Computed values

rock-salt MgO supercell with 8 of its 16 Mg atoms replaced by Be, single SQS, zero stress, space group P1
functional: r²SCAN+rVV10
remark: not checked against measurements; the rock-salt cell is probably only metastable; the rock-salt cell is far from its ideal form
Be-site ECoN: 3.5